| formula | system | method | remark | result |
|---|---|---|---|---|
| β-Si3N4 (0001) facet functionalized with NH2 at 6.0/nm² and NH at 6.0/nm² | surface N atom (bonded to 3 H and Si; donating an H bond to I, donating an H bond to N; level with the adsorbate-free surface's top heavy atom) beside reacted HI (split into I (with no bond to the surface) and H (on N)), surface concentration Γ = 0.67 nm⁻² | r2SCAN ΔSCF on r2SCAN+rVV10 geometries | its lab check passed, but had no case like this; other products may be lower | core-level N 1s binding energy (from the vacuum level of the adsorbate-free surface, calibrated to one measured line) 404.00 eV; core-level N 1s binding-energy shift (relative to the substrate's own line) 3.58 eV; initial-state part of the N 1s shift (relative to the substrate's own line) 2.73 eV; final-state (screening) part of the N 1s shift (relative to the substrate's own line) 0.85 eV |
| gas-phase dissociative ionization e⁻ + CF3OCF=CF2 → CF3O⁺ (much stretched) + C2F3 + 2 e⁻ | parent molecule: perfluoro(methyl vinyl ether) | ωB97M-V//ωB97X-D3(BJ) | DFT may falsely share the charge between the ion's pieces | thermochemical threshold energy at 0 K 17.59 eV |